At the ωB97M-V/SMD//B3LYP-D4 with no outer waters level, the aqueous species TeOCl(OH)<sub>2</sub>(H<sub>2</sub>O)⁻ (five-coordinate, distorted square pyramid, S = 0) shows a Wiberg bond order from Te to Cl of 0.24, a Wiberg bond order from Te to oxo of 1.11, a lowest Wiberg bond order from Te to hydroxide of 0.60, a highest Wiberg bond order from Te to hydroxide of 0.66 and a Wiberg bond order from Te to water of 0.07.